| Formula | Space group | System | Method | Remark | Result |
|---|---|---|---|---|---|
| InSc₃Y₄N₈ | P2/m, No. 10 | neutral point defect V_Sc (site 1 of 2), 32 atoms per supercell | r²SCAN | - | net spin moment of the cell 2.955 μB; largest spin moment on one atom 0.387 μB |
| CoTa₄P(101) slab | P4/mcc, No. 124 | film 3.8 angstroms in thickness | BEEF-vdW | doubtful: it includes the strain energy of another functional's geometry | surface energy 2.50 J/m2 |